Calculated properties

Ru monomer on Ta(110) with a quarter of the first-layer atoms replaced by Sn by RPBE (remark: not checked against measurements; the added element's arrangement is assumed) -> energy barrier for the exchange mechanism with a surface atom 0.810 eV
Mo monomer on Cu(100) with a quarter of the first-layer atoms replaced by Sb by r²SCAN+rVV10 (remark: not checked against measurements; the search for paths was incomplete; a lower site may have been missed; the adatom is metastable, as it's lower once it enters or rearranges the surface; the added element's arrangement is assumed) -> energy barrier for the exchange mechanism with a surface atom 0.000 eV